Computed values

Formula; System; Theory; Remark; Fractional soft-mode contribution to ε_ion along c
perovskite SrTiO3 with 1 Y for Ti and 1 F for O in 8 formula units; lowest arrangement found, stress-free, space group P1, pseudocubic axes a ≤ b ≤ c; LDA; "the same calculation in r2SCAN+rVV10 missed its lab check; the cell is polar, so this may be a frozen ferroelectric's response; omits the quantum motion that keeps real SrTiO3 non-polar"; 0.22